NbAu2Ag intermetallic in No. 123; DFT (PBEsol); D(E) averaged from about 0.2 eV below to about 0.2 eV above E_F 0.585 states/eV per atom; average Fermi velocity 5.926 10⁵ m/s; VRH shear modulus G 50.27 GPa; Hill Young's modulus E_H 137.0 GPa; elastic stiffness c11 224.6 GPa; elastic stiffness c12 122.2 GPa
Ru3GaAl2 intermetallic in No. 65, (010) surface plane, 6.3-Å-thick slab; SevenNet-0 (machine-learned potential); surface energy σ 2.39 J m⁻²
V3Ru4Zn in R-3m, (11-20) surface, 8.4 Å film; DFT (PBEsol); D(E) averaged from about 0.2 eV below to about 0.2 eV above E_F 0.813 states/eV per atom
La3B2N4 in Immm, (100) surface, 5.4 Å film; DFT (r2SCAN) (remark: doubtful: the cells may differ in a second way, such as a distortion that only some of them made, so their differences needn't come from the stated change); E_vac − E_F 3.08 eV
Fe4Pt3Ni in P4/mmm, (110) surface, 9.4 Å film; HSEsol; D(E) averaged from about 0.2 eV below to about 0.2 eV above E_F 0.361 states/eV per atom; spin polarization near E_F -38.11 %; highest spin moment of any atom 3.574 μ_B
CoCr2Te4 in C2/m, (001) surface, 11.6 Å film; PBEsol+DMFT; largest paramagnetic-state d-shell local moment at long times 4.010 μ_B; largest unscreened (instantaneous) d-shell local moment 4.144 μ_B
Mg2CdZnSe4 in P3m1, Sb substituting for Cd, 1 in 4; DFT (r2SCAN); substitutional energy 3.01 eV
Sr2Cu4GeAs3 in No. 115, neutral Ge_As (5-fold site), vs. pure elements, 30 atoms/cell; N12 (remark: doubtful: it includes the strain energy of another functional's geometry); energy of formation 0.72 eV
gadolinium iron boride GdFe2B2 in No. 139, (100) surface plane, 7.2-Å-thick slab; DFT (PBEsol); average nearest-neighbor distance ⟨d_NN⟩ 2.067 Å; film thickness (nucleus to nucleus) 5.201 Å; minimum nearest-neighbour distance 1.774 Å
Y2PdAuAl4 intermetallic in No. 38, (010) surface plane, 4.3-Å-thick slab; hybrid DFT (HSE06) (remark: doubtful: it includes the strain energy of another functional's geometry); surface energy σ 1.48 J m⁻²
RaWF6 in R-3m, (11-20) surface, 3.8 Å film; DFT (r2SCAN); theoretical energy gap 0.00 eV
indium lead iodide InPb2I5 in No. 69; MN15; theoretical widest DOS gap near the Fermi level E_F 3.966 eV; theoretical energy gap between occupied and unoccupied states 3.966 eV